First-principles data

Crystal, Space group, System, Theory, Theoretical bandgap [eV], experiment
BeHg4Te5, "I-4, #82", (001)-plane biaxial strain: +0.8%, HSEsol, 0.5, -
ordered Sc3Hf0.5Zr0.5, "Pmm2, #25", -, SOGGA11, 0.0, -
Sb7O5F11, "C2, #5", pressurized to 5 GPa, GW (G₀W₀@HSE06), 5.8, -
KH2PO3S, "Cm, #8", -, LAK, 5.3, -
TiMo2Al2, "P4/mbm, #127", -, PBEsol, 0.0, -
ordered Zn0.6Hg0.4S0.8Te0.2, "Imm2, #44", (001)-plane biaxial strain: +0.8%, HSE06, 0.7, -
ordered LaCd0.5Zn0.5AsO, "P-4m2, #115", -, PBEsol, 0.8, -
TiIrCu4, "F-43m, #216", (001)-plane biaxial strain: +2.4%, OFR2, 0.0, -
Zn2Sn2GeO8, "C2/m, #12", -, PBEsol, 1.6, -
Cs2FeF5, "P4/mmm, #123", -, HSE06, 4.8, -
PbTiAs2O8, "C2/m, #12", with the lattice vectors of BaTiAs2O8, DD-PBE0, 4.8, -
In4NAs3, "Pmm2, #25", (001)-plane biaxial strain: +0.75%, HSE06, 0.0, -
TiMo4, I4/m, -, LAK, 0.0, -
platinum diselenide, "P63/mmc, #194", -, rev-vdW-DF2, 0.0, "PtSe2 (1T, P-3m1): band gap = 0.62 eV (film, bilayer, scanning tunneling spectroscopy)"
SmTeF, P4/nmm, -, MGGAC, 0.0, -
Cu4Ag2Al9, "C2/m, #12", "ε_[010] = -0.75%, uniaxial", AM05, 0.0, -